At the DFT (r2SCAN) level, interstitial C near the interface of nitrided SiO2 on 4H-SiC(11-20) (7.3 Å into the 4H-SiC from interface 2, bonded to 1 C + 2 Si at charge +2, bonded to 1 C + 3 Si at charge -2) (remark: one site in one model; shallow levels aren't counted) shows a lowest-formation-energy charge state with the Fermi level at the valence band edge of 4H-SiC of 2 e and a q(E_F = E_C), 4H-SiC of -2 e.